Simulation summary

orthorhombic ZrO₂ in Pca2₁, germanium at the zirconium position by r²SCAN with HSE06 band edges => transition level ε(+1/0) measured from the VBM 0.89 eV, transition level ε(+1/0) measured down from the CBM 4.61 eV, transition level ε(0/-2) measured from the VBM 3.81 eV, transition level ε(0/-2) measured down from the CBM 1.69 eV
wurtzite-derived Mg₂PN₃, nitrogen interstitial by HSE06 hybrid DFT => transition level ε(0/-1) measured from the VBM 2.06 eV, transition level ε(0/-1) measured down from the CBM 3.00 eV, transition level ε(-1/-3) measured from the VBM 4.45 eV, transition level ε(-1/-3) measured down from the CBM 0.61 eV
cubic MgZrIrIn in F4̄3m, germanium at the indium position by r²SCAN with HSE06 band edges => transition level ε(+1/0) measured from the VBM 1.09 eV, transition level ε(+1/0) measured down from the CBM 0.01 eV
YGaS3 in Ama2, N on S's site, site 4b at 0.25 0.28 0.23 by r²SCAN+rVV10 with HSE06 band edges (remark: further charges may be stable) => transition level ε(0/-1) measured from the VBM 0.74 eV, transition level ε(0/-1) measured down from the CBM 2.10 eV
monoclinic Sc₄SeS₅ in C2/m, chlorine at the sulfur position, crystallographic site 4i, (x, y, z) = (0.34, 0, 0.67) by HSE06 hybrid DFT => transition level ε(+1/0) measured from the VBM 0.97 eV, transition level ε(+1/0) measured down from the CBM 0.02 eV
rhombohedral ScIn(BO₃)₂ in R3̄, magnesium at the scandium position by HSE06 hybrid DFT (remark: further charges may be stable) => transition level ε(0/-1) measured from the VBM 0.62 eV, transition level ε(0/-1) measured down from the CBM 5.35 eV
orthorhombic HfO₂ in Pca2₁, tantalum-silicon pair (Ta_Hf–Si_Hf) by r2SCAN meta-GGA (remark: some electrons of Si_Hf–Ta_Hf(-4) may be the host's own; the host may rearrange around Si_Hf–Ta_Hf(-4)) => transition level ε(-2/-4) measured from the VBM 4.62 eV
monoclinic IrSbAs in P2₁/c, tin at the arsenic position by HSE06 hybrid DFT => transition level ε(0/-1) measured from the VBM 0.00 eV, transition level ε(0/-1) measured down from the CBM 1.27 eV